Calculated properties

Compound  Space group  Case  Functional  Result
GeSnO4  Cmmm  with the lattice vectors of HfSnO4  PBE  ⟨dNN⟩ 2.054 Å; average Ge-site bond length (6 nearest neighbors) 2.037 Å
C15 W2Hf  -  +3% axial strain in the [111] direction  PET-OMat-S (machine-learned potential)  strain energy 12.58 meV/atom; uniaxial stress σ (positive in tension) 7.458 GPa